Simulation summary

## Si0.5Ge0.5(100)-p(2×2) buckled dimers + 9.8 O/nm² (adsorbed on the bare surface), surface area of 1.23 nm² per cell
rev-vdW-DF2//r2SCAN+rVV10 results
remark: a rebuilt layer, which a real surface needn't reach; one random arrangement of the alloy; r2SCAN+rVV10 missed its lab check on level shifts
shift of the vacuum level from the unmodified surface (against the potential deep in the slab): -0.55 eV

## tetragonal SrTiO3(001) with SrO termination, initially bare, after uptake of 2.5 HF/nm², surface area of 1.21 nm² per cell
HSE06//r2SCAN+rVV10 results
shift of the vacuum level from the unmodified surface (against the potential deep in the slab): 1.68 eV